Simulation summary

Calculations on Cu3Co2Mo3 [R32] (on the lattice of Mo3Ir2Cu3) with r²SCAN+rVV10 yield a magnetization M of 0.28 μB per atom.
Calculations on ZrHfFeLiO6 [R3] with DFT (PBEsol) yield a magnetization M of 0.50 μB per atom.
With MGGAC, we obtain for RhMn [Pm-3m] a magnetization M of 2.18 μB per atom.
Measurements on AlMnGe (Cu2Sb type, P4/nmm) find a saturation moment per atom of 0.567 μB (spontaneous moment). With HISS, we obtain for AlMnGe [Pmmn] (spins parallel) a magnetization M of 1.08 μB per atom.
With hybrid DFT (HSE06), we obtain for Mn2CoFe3 [C2/m] (-1.6% biaxial strain in the (001) plane) (remark: doubtful: the run may have ended in a false, metastable or unconverged electronic or spin state) a magnetization M of 1.86 μB per atom.
Calculations on Ni8Co [I4/mmm] with OFR2 yield a magnetization M of 0.77 μB per atom.
Calculations on MnInOSe [P4/nmm] with hybrid DFT (HSE06) yield a magnetization M of 0.92 μB per atom.
With DFT (r2SCAN), we obtain for Ni5Fe3 [R-3m] (at 5 GPa) a magnetization M of 1.49 μB per atom.
Calculations on ordered VS0.5Se1.5 [Pmm2] with HISS yield a magnetization M of 0.33 μB per atom.
Calculations on NiVSi3 [P2/m] (on the lattice of HfNiSi3) with DFT (PBEsol) yield a magnetization M of 0.25 μB per atom.
Calculations on Cu9Mn2Sb [P4/mmm] with DFT (PBEsol) yield a magnetization M of 0.69 μB per atom.
Calculations on Mn7Pb [Fm-3m] with TM yield a magnetization M of 3.23 μB per atom.